Simulation summary

1. gaseous SbCl3(OH2), name: aquatrichloroantimony: ωB97M-V//ωB97X-D3(BJ) weight of Cl-centered 3p orbitals in the vertical-ionization hole orbital 54 %, weight of Sb-centered 5p orbitals in the vertical-ionization hole orbital 21 %, weight of Sb-centered 5s orbitals in the vertical-ionization hole orbital 20 %, hole-orbital RMS radius (vertical ionisation) 2.2 angstrom
2. short-circuited Mo(110)/Hf0.5Zr0.5O2(001)/Mo(110) capacitor with a polar Pca2_1 film, 8 cation planes thick, ordered alloy, bcc Mo strained to fit the film, abrupt single-domain model, polarization counted from cubic fluorite, with 1 O added for each outermost cation at its top interface, polarized away from the top interface: LDA on r2SCAN+rVV10 geometries (remark: not checked against measurements; includes any change in the interface's reconstruction) uncorrected change in energy on oxygen uptake by the stoichiometric interface, with O2 at 0 K as reference -4.23 eV per O added
3. an isolated pair of neutral Sc and Fe atoms, lowest electronic state found, spin-unrestricted: scalar-relativistic r2SCAN net number of unpaired spins at a separation of 1.2 Å 1, net number of unpaired spins at a separation of 1.3 Å 1, net number of unpaired spins at a separation of 1.4 Å 1, net number of unpaired spins at a separation of 1.5 Å 1
4. gas-phase dissociation i-C3F7OCH3⁻ (in loosely held pieces) → CH3OC(CF3)2⁻ + F, parent molecule: heptafluoroisopropyl methyl ether: ωB97M-V//ωB97X-D3(BJ) (remark: not checked against measurements) ΔE of dissociation at 0 K 3.18 eV
5. gas-phase reaction Co(acnac)2 → Co(acnac) + acnac, acnac: 4-methylamino-3-penten-2-onato: a collision-limit estimate on PBE0-D3(BJ) (remark: not checked against measurements; a ground state's spin is unsure) upper limit of log10 k∞ (k∞ in s⁻¹) at 200 °C -26.7, upper limit of log10 k∞ (k∞ in s⁻¹) at 300 °C -18.4, upper limit of log10 k∞ (k∞ in s⁻¹) at 400 °C -12.6
6. lone tungsten (W) atom on free-standing pristine monolayer 1H-WSe2, lattice stretched 2% in both in-plane directions: HSE06+rVV10 on r2SCAN+rVV10 geometries (remark: not checked against measurements; the top is a crossing of two electronic states; assumes that the spin changes freely; a lower state that displaces an atom of the sheet isn't counted) out-of-plane migration barrier through the layer, starting at the deepest site 3.52 eV
7. Sc-doped polar orthorhombic ZrO2 (Pca2₁) with Sc on 6.25% of cation sites and charge-compensating vacancies on 1.56% of O sites, biaxially strained (0%) (111) film, one Zr30Sc2O63 special quasi-random supercell, monodomain state, direction 1 the long axis and direction 3 the polar axis, with P measured from fluorite: PBEsol (remark: not checked against measurements) elastic stiffness coefficient c11 (Voigt notation) 354 GPa, elastic stiffness coefficient c22 (Voigt notation) 367 GPa, elastic stiffness coefficient c33 (Voigt notation) 368 GPa, elastic stiffness coefficient c23 (Voigt notation) 126 GPa, elastic stiffness coefficient c13 (Voigt notation) 112 GPa, elastic stiffness coefficient c12 (Voigt notation) 144 GPa
8. tetragonal (P42/nmc) HfO2, clamped to the polar phase's (001) plane at -2% biaxial strain, in its own lowest orientation: RPA@r2SCAN on r2SCAN+rVV10 geometries (remark: the same calculation in r2SCAN+rVV10 missed its lab check) ΔE relative to the polar Pca2_1 film 68.8 meV per formula unit
9. amorphous hydrogenated silicon nitride (SiN:H) with 20 atomic percent hydrogen (simulation cell Si44N62H26), reaction Si-H + CH3OH → Si-OCH3 + H2 of one molecule with one Si-H bond, one bond (1.47 Å) selected as representative, nearest neighbors of the attacked Si: H 1.47 Å, N 1.70 Å, N 1.73 Å, N 1.78 Å, leaving H bonded to 1 Si: r2SCAN+rVV10 (remark: barely checked against measurements; the glass is a bond-switching model; probably about 0.2 eV too low, to judge by coupled cluster on molecules) barrier height ΔE‡ relative to the infinitely separated molecule and glass 1.96 eV, activation energy relative to the molecule's lowest-energy state next to the bond 1.55 eV
10. AlN, phosphorus-for-aluminum substitution, charge +1, spin 1/2, about Cs symmetry, nucleus: P with 4 N at 1.75 to 1.84 Å, part of the defect and with the most spin: r2SCAN on HSE06 geometries (remark: this charge is never the stable one; the isotropic part lacks core polarization) ³¹P Fermi contact hyperfine constant 1087 MHz, ³¹P dipolar HFC A_dip (A∥ = A_iso + 2A_dip) 114 MHz
11. MoSi2 [I4/mmm], Mo-site Si at a (110) planar stacking fault (SF), rigid-body shift (1/4)[1-11]: PBEsol on r2SCAN geometries (remark: not checked against measurements; the reference site may not be converged) segregation energy at the site closest to the fault plane (negative = bound) -0.507 eV
12. alpha-quartz SiO2 [P3221], magnesium-for-silicon substitution, charge-state-specific ground-state geometry: HSEsol (remark: not checked against measurements) ε(2-/-) − Ev 2.97 eV, pressure coefficient of ε(-1/-2) − EV 13 meV/GPa, ∂(E_CBM − ε(-1/-2))/∂P 91 meV/GPa
13. zinc-blende GaAs [F-43m], interstitial Cu, with the pure elements as reservoirs: r2SCAN with HSE06 band edges (remark: a lower state may be missing; not checked against measurements) midgap formation energy 1.68 eV, most stable charge state with the Fermi level at midgap 1 e
14. layered hexagonal (held flat) GaN with Sc on 29.2% of the cation sites, stress-free, one quasi-random Ga34Sc14N48 cell: r2SCAN (remark: not checked against measurements) E − Ewz 246.2 meV per formula unit
15. the gas-phase reaction AlI3 + H2S → AlI2(SH) + HI: ωB97M-V//PBE0-D3(BJ) (remark: not checked against measurements; the saddle lies below the separated products; the barrier from the reactants' complex may be much higher) ΔH^‡ at 298 K for one step, referenced to isolated reactants 17.2 kJ/mol, Δ‡G (one step, 298 K, 1 bar, from separated reactants) 57 kJ/mol, Δ‡G (one step, 500 K, 1 bar, from separated reactants) 86 kJ/mol, Δ‡G (one step, 700 K, 1 bar, from separated reactants) 114 kJ/mol
16. cleavage of the Si–H bond in the SiGe cluster model SiH(GeH3)2–H by HF in aqueous solution, 3 additional explicit water molecules, 1 M etchant, associative mechanism: ωB97M-V/C-PCM//B3LYP-D4 (remark: this method missed its lab check; in ωB97M-V/SMD it lies below a neighboring minimum, so is no barrier from that side) free energy of TS1 with respect to the isolated reactants at 25 °C (Si–F formation with 2 H transfers) 86.8 kJ/mol
17. amorphous In-Ga-Zn oxide (In:Ga:Zn = 10:1:1), O atom (bonded to 2 Ga and 1 Zn; 3.12 Å from the defect) at an O vacancy (charge +2; the missing O was bonded to 2 In, 1 Ga and 1 Zn; nearest metals Zn at 1.9 Å, In at 2.3 Å, In at 2.5 Å, Ga at 2.5 Å and Ga at 3.6 Å): HSE06 on r2SCAN geometries (remark: such values missed their lab check; a learned potential made the glass) ¹⁷O quadrupolar coupling constant C_Q 4.69 MHz
18. Y-doped tetragonal (P42/nmc) ZrO2 with Y on 6.25% of cation sites and compensating vacancies on 1.56% of O sites, coherent with the (111) plane of the polar phase at +3% biaxial strain, in its own most stable orientation, one SQS supercell (Zr30Y2O63): LDA (remark: not checked against measurements; the tetragonal cell is distorted, and is tetragonal only on average) theoretical E_gap (counting any defect levels) 3.91 eV
19. reaction Al(CH3)2Cl2* + ScCl2* → Al(CH3)Cl2* + Sc(CH3)Cl2* on the Al/Sc-terminated Al3Sc(111) surface: RPBE//rev-vdW-DF2 (remark: this method puts whole depositions too far uphill) ΔrE for separately adsorbed species -0.15 eV
20. single Sn adatom on free-standing monolayer h-BN with a six-atom ring vacancy: rev-vdW-DF2 on r2SCAN+rVV10 geometries (remark: the same calculation in r2SCAN+rVV10 missed its lab check) E_sheet + E_free atom − E_sheet+atom at the most stable site 5.62 eV, energy at the top of the pass-through barrier, relative to the atom far from the sheet -5.59 eV, energy of the lowest-energy site referenced to the adatom on the pristine sheet -5.11 eV, ΔETS for passing through the sheet (ref. adatom on pristine sheet) -5.07 eV
21. tetragonal (P42/nmc) HfO2 doped with 12.5 at.% Sn (cation basis), fully relaxed, single Hf28Sn4O64 SQS: LDA (remark: not checked against measurements; the tetragonal cell is distorted, and is tetragonal only on average) shortest pseudocubic lattice parameter 5.017 angstrom, second-longest pseudocubic lattice parameter 5.025 angstrom, largest pseudocubic lattice parameter 5.155 angstrom
22. W on S's site in free-standing monolayer WS2 (2H) under 4% biaxial tension: HSE06 (remark: a charge is only barely stable; such values missed their lab check) ε(0/+) − Ev 0.07 eV, Ec − ε(0/+) 1.31 eV, (+1/0) charge transition level relative to the vacuum level -5.82 eV, ε(-/0) − Ev 1.34 eV, Ec − ε(-/0) 0.04 eV, (0/-1) charge transition level relative to the vacuum level -4.55 eV
23. gaseous Ru(OH), name: hydroxoruthenium: ωB97M-V//ωB97X-D3(BJ) (remark: not checked against measurements; unsure, as CCSD(T) disagrees; not a one-electron transition, so may not be a spectrum's first strong band) EA_vert 0.72 eV
24. Ru [P63/mmc], freestanding 0.86-nm-diameter nanowire oriented along the [10-10] direction, 20-atom repeat unit: r2SCAN broken-bond fraction of the ideal bulk-truncated structure (bulk bonds ≤ 3.17 Å) 30 %, fraction of undercoordinated atoms in the ideal bulk-cut structure 80 %